Within DD-PBE0 on HSE06 geometries, Mg replacing Zr neighboring a missing O atom in m-ZrO2 (charge +1, spin 1/2, on the O site with 3 Zr at a mean 2.09 Å, about C1 symmetry, nucleus: Zr with 7 O at 2.05 to 2.31 Å, 2.31 Å from the atom with the most spin) (remark: this charge is never the stable one; the isotropic part lacks core polarization) is found to have an axial ⁹¹Zr hyperfine coupling b (A∥ = a + 2b) of -0.35 MHz.